Computed values

formula  space group  system  method  volume [Å^3/atom]
orthorhombic Au1 Cu3 O8  Amm2  at 2 GPa  PBE+D3(BJ)  10.5